First-principles data

[PBEsol ΔSCF on HSE06 geometries] SiO2/4H-SiC (polar faces), O atom (bonded to 1 H at 0.96 Å and 1 Si at 1.60 Å with an angle of 119°; 4.8 Å from the defect's centre; 3.5 Å into the amorphous SiO2 from the interface at the Si face (0001) of 4H-SiC) at an O vacancy (charge 0; 3.8 Å into the amorphous SiO2 from the interface at the C face (000-1) of 4H-SiC) in a stack (remark: atoms' shifts narrowly missed their lab check; one small model of the interface): O 1s CLS vs. mean BE inside defect-free a-SiO2 = -0.37 eV, initial-state term of the O 1s XPS chemical shift, measured from the mean peak position within the amorphous SiO2 layer of the model without the defect = -0.58 eV, ΔBE(O 1s), final-state component, w.r.t. avg. BE inside defect-free a-SiO2 = 0.21 eV
[PBEsol ΔSCF on r2SCAN geometries] cubic Sc2O3 in Ia-3, vacancy of O next to a vacancy of Sc, charge -1, on the Sc site with 6 O at 2.08 to 2.16 Å, atom: O with 3 Sc at 1.97 to 2.04 Å, 2.4 Å from the defect (remark: such values missed their lab check): EB(O 1s) − EB(O 1s, perfect crystal) = -0.98 eV
[LAK ΔSCF on r2SCAN geometries] a-In-Ga-O (cation ratio In:Ga = 1:5), O atom (neighbours Ga at 1.89 Å (which has 4 O), Ga at 1.92 Å (4 O), In at 2.25 Å (5 O), In at 2.53 Å (5 O); 2.51 Å from the defect) at an O vacancy (charge +2; the missing O was bonded to 1 In and 3 Ga; nearest metals In at 2.0 Å, Ga at 2.2 Å, Ga at 2.4 Å, Ga at 2.8 Å and Ga at 3.3 Å) (remark: not checked against measurements; a learned potential made the glass; includes a lasting rearrangement of the glass; without the cell's charged background, about 0.2 eV higher per unit of positive charge): O 1s XPS binding energy shift vs. the mean over O atoms in the defect-free film = 0.70 eV
[r2SCAN ΔSCF on HSE06 geometries] SiO2 on (110) silicon, O atom (bonded to 2 Si at 1.62 to 1.63 Å with an angle of 131°; 5.9 Å into the amorphous SiO2 from the interface) in a stack (remark: atoms' shifts narrowly missed their lab check; one small model of the interface): O 1s BE shift (reference: mean peak position inside the amorphous SiO2 film) = 0.07 eV
[HSE06 ΔSCF on r2SCAN geometries] monoclinic hafnium oxide in P21/c, no. 14, Bi(Hf), charge -1, atom: O with 3 Hf at 2.11 to 2.20 Å and 1 Bi at 2.43 Å, 2.4 Å from the defect (remark: such values missed their lab check): oxygen 1s core-electron binding energy minus its value at the same site in the defect-free lattice = -0.64 eV, O 1s XPS chemical shift vs. the mean of all oxygen sites in the defect-free crystal = -0.38 eV
[PBEsol ΔSCF on r2SCAN geometries] ZrSiO4 in I41/amd, vacancy of O next to a vacancy of Zr, charge -2, atom: O with 1 Si at 1.59 Å and 1 Zr at 2.07 Å, 2.2 Å from the defect (remark: such values missed their lab check): EB(O 1s) − EB(O 1s, perfect crystal) = -1.76 eV
[PBEsol ΔSCF on r2SCAN geometries] α-quartz silica in P3221, no. 154, H(i)-O(i) pair, charge +1, atom: O with 1 O at 1.46 Å and 2 Si at 1.75 to 1.76 Å, bonded to the defect's own O (remark: such values missed their lab check; less sure, as charge may have moved towards the hole): EB(O 1s) − EB(O 1s, perfect crystal) = 3.87 eV
[HSE06 ΔSCF] a-Al2O3 on a-In3GaZn2O8, O atom (bonded to 3 Al at 1.74 to 1.79 Å; 2.3 Å from the defect's centre; 5.2 Å into the amorphous Al2O3 from the interface) at an O vacancy (charge 0; 4.2 Å into the amorphous Al2O3 from the interface) in a stack (remark: atoms' shifts narrowly missed their lab check; one small model of the interface): O 1s chemical shift relative to the same atom in the absence of the defect = -0.16 eV
[LAK ΔSCF on r2SCAN geometries] melt-quenched amorphous InGaZnO4 (quench rate 3 K/ps), O atom (of those within 4 Å) whose 1s level changes most at an O vacancy holding one H (charge +1) (remark: not checked against measurements; a learned potential made the glass; without the cell's charged background, about 0.2 eV higher per unit of positive charge; some sites include a lasting rearrangement of the glass): mean O 1s binding energy of 21 sites minus that of all O atoms in the defect-free film = -0.06 eV, ΔBE(O 1s) relative to the O mean in the defect-free film (min of 21 sites) = -1.21 eV, O 1s core-level binding energy shift relative to the O average in the defect-free film (maximum over 21 sites) = 0.92 eV, chemical shift of the O 1s binding energy with respect to its average in the defect-free film, averaged over the 3 O atoms bound to 2 In and 1 Ga = -0.22 eV, chemical shift of the O 1s binding energy with respect to its average in the defect-free film, averaged over the 3 O atoms bound to 1 In and 2 Ga = 0.52 eV
[r2SCAN ΔSCF] amorphous In-Ga-Zn-O (In:Ga:Zn = 3:1:1), O atom (neighbours In at 2.10 Å (which has 6 O), In at 2.12 Å (5 O), In at 2.14 Å (6 O)), quenched, defect-free, sample ID 3 (remark: not checked against measurements; a learned potential made the glass): O 1s XPS binding energy shift vs. the mean over O atoms in the defect-free film = -0.36 eV
[r2SCAN ΔSCF on HSE06 geometries] HfO2/SiO2 doped with La on (001)-oriented Si, O atom (bonded to 2 Si at 1.65 to 1.66 Å with an angle of 140°; 1.7 Å from the defect's centre; at the Si/SiO2 interface at the channel's lower face) at a Si dangling bond (backed by two Si and one O) (charge 0; spin moment 1 μB; 0.4 Å into the Si from the Si/SiO2 interface at the channel's lower face) in a stack (remark: atoms' shifts narrowly missed their lab check; one small model of the interface; the mean of any spin-split line): EB(O 1s) − mean EB(O 1s, interior of defect-free a-SiO2 on the upper channel face) = -1.30 eV
[HSE06 ΔSCF on r2SCAN geometries] amorphous In-Ga-Zn-O (In:Ga:Zn = 3:1:2), O atom (neighbours Zn at 1.89 Å (which has 4 O), Zn at 1.99 Å (5 O), In at 2.15 Å (5 O), In at 2.39 Å (4 O); 3.57 Å from the defect) at an O vacancy (charge 0; the missing O was bonded to 2 In and 1 Ga; nearest metals In at 1.7 Å, In at 1.9 Å, Ga at 2.3 Å, In at 3.3 Å and In at 3.7 Å) (remark: not checked against measurements; a learned potential made the glass; it may ionize in a larger cell): O 1s XPS binding energy shift vs. the mean over O atoms in the defect-free film = -0.52 eV
[HSE06 ΔSCF on r2SCAN geometries] sapphire (alumina), Ge(Al)-V(Al) pair, charge -2, atom: O with 2 Al at 1.80 Å and 1 Ge at 1.85 Å, 1.9 Å from the defect (remark: such values missed their lab check): EB(O 1s) − EB(O 1s, perfect crystal) = -1.02 eV
[LAK ΔSCF on r2SCAN geometries] a-In-Ga-O (cation ratio In:Ga = 1:1), O atom (neighbours Ga at 1.84 Å (which has 4 O), Ga at 1.85 Å (4 O), In at 2.39 Å (4 O); 3.16 Å from the defect) at an O vacancy holding one H (charge -1; as H on metal; the missing O was bonded to 3 In; nearest metals In at 1.6 Å, In at 2.1 Å, Ga at 3.1 Å, In at 3.5 Å and In at 3.6 Å) (remark: not checked against measurements; a learned potential made the glass; it may ionize in a larger cell; metals trap two of the electrons, and in HSE06 such forms are almost never as stable as charge +1; without the cell's charged background, about 0.2 eV higher per unit of positive charge): O 1s XPS binding energy shift vs. the mean over O atoms in the defect-free film = -0.15 eV
[PBEsol ΔSCF on HSE06+D3(BJ) geometries] amorphous HfO2 on monolayer MoS2, O atom (bonded to 1 H at 0.98 Å and 2 Hf at 2.11 to 2.12 Å; bonded to the added H; 6.4 Å into the amorphous HfO2 from the interface) at interstitial H (charge +1; 5.9 Å into the amorphous HfO2 from the interface) in a stack (remark: atoms' shifts narrowly missed their lab check; one small model of the interface): O 1s CLS vs. mean BE inside defect-free a-HfO2 = 1.48 eV, initial-state term of the O 1s XPS chemical shift, measured from the mean peak position within the amorphous HfO2 layer of the model without the defect = 0.79 eV, ΔBE(O 1s), final-state component, w.r.t. avg. BE inside defect-free a-HfO2 = 0.69 eV
[r2SCAN ΔSCF] monoclinic ZrO2 in P21/c, Ga on Zr's site, charge -1, atom: O with 1 Ga at 2.11 Å and 3 Zr at 2.14 to 2.29 Å, 2.1 Å from the defect (remark: such values missed their lab check): oxygen 1s core-electron binding energy minus its value at the same site in the defect-free lattice = -0.46 eV, O 1s XPS chemical shift vs. the mean of all oxygen sites in the defect-free crystal = -0.24 eV, initial-state term of ΔEB(O 1s) (defective minus perfect crystal, same site) = -0.37 eV, screening contribution to the O 1s binding-energy shift with respect to the corresponding site in the pristine crystal = -0.09 eV
[LAK ΔSCF on r2SCAN geometries] amorphous In-Ga-Zn-O (In:Ga:Zn = 3:2:1), O atom (neighbours Ga at 1.81 Å (which has 4 O), In at 2.10 Å (5 O), In at 2.18 Å (5 O), In at 2.61 Å (6 O)), quenched, defect-free, sample ID 1 (remark: not checked against measurements; a learned potential made the glass): O 1s XPS binding energy shift vs. the mean over O atoms in the defect-free film = 0.15 eV
[PBEsol ΔSCF on r2SCAN geometries] rock-salt magnesium oxide, V(Mg)-V(O) pair, charge 0, atom: O with 5 Mg at 1.98 to 2.04 Å, 2.2 Å from the defect (remark: such values missed their lab check): EB(O 1s) − EB(O 1s, perfect crystal) = -0.82 eV
[LAK ΔSCF on r2SCAN geometries] amorphous In-Ga-Zn-O (In:Ga:Zn = 2:1:2), O atom (neighbours Ga at 1.85 Å (which has 4 O), Ga at 1.93 Å (5 O), In at 2.23 Å (5 O); 2.57 Å from the defect) at an O vacancy (charge 0; the missing O was bonded to 1 In, 1 Ga and 1 Zn; nearest metals Zn at 1.7 Å, In at 1.8 Å, Ga at 2.4 Å, Zn at 2.9 Å and In at 3.2 Å) (remark: not checked against measurements; a learned potential made the glass): O 1s XPS binding energy shift vs. the mean over O atoms in the defect-free film = 0.04 eV
[HSE06 ΔSCF] SiO2 on (1-100)-oriented GaN, O atom (bonded to 1 Si at 1.59 Å and 1 Ga at 1.79 Å with an angle of 121°; 0.7 Å into the amorphous SiO2 from the interface) in a stack (remark: atoms' shifts narrowly missed their lab check; one small model of the interface): O 1s BE shift (reference: mean peak position inside the amorphous SiO2 film) = -1.38 eV
[HSE06 ΔSCF on r2SCAN geometries] wurtzite zinc oxide, Na(Zn)-V(O) pair, charge +1, atom: O with 3 Zn at 1.91 to 1.92 Å and 1 Na at 2.16 Å, 2.2 Å from the defect (remark: such values missed their lab check): EB(O 1s) − EB(O 1s, perfect crystal) = -0.40 eV
[LAK ΔSCF on r2SCAN geometries] stack of HfO2 (monoclinic, (010) orientation) between TiN(001) electrodes with its oxygen content raised by 3.7 atoms/nm², O atom (bonded to 1 Nb at 1.94 Å and 2 Hf at 2.05 to 2.24 Å; bonded to the added Nb; 4.3 Å into the monoclinic HfO2(010) from the electrode's outer plane) at Nb on Hf's site (2.9 Å into the monoclinic HfO2(010) from the electrode's outer plane) in a stack (remark: atoms' shifts narrowly missed their lab check; one small model of the interface): O 1s chemical shift relative to the same atom in the absence of the defect = -0.05 eV
[HSE06 ΔSCF] a-ZrO2 on a-Al2O3, O atom (bonded to 1 Al at 1.84 Å and 3 Zr at 2.06 to 2.65 Å; 2.4 Å from the defect's centre; 0.6 Å into the amorphous ZrO2 from the interface) at an O vacancy (charge 0; 1.7 Å into the amorphous ZrO2 from the interface) in a stack (remark: atoms' shifts narrowly missed their lab check; one small model of the interface): O 1s chemical shift relative to the same atom in the absence of the defect = -0.10 eV
[HSE06 ΔSCF on r2SCAN geometries] molybdenite (molybdenum disulfide) in P63/mmc, no. 194, O(S)-V(S) pair, 2H polytype, at the measured lattice, charge 0, atom: O with 3 Mo at 2.04 Å, part of the defect (remark: such values missed their lab check): O 1s binding energy minus that of oxygen substituting for sulfur in charge state 0 = 0.06 eV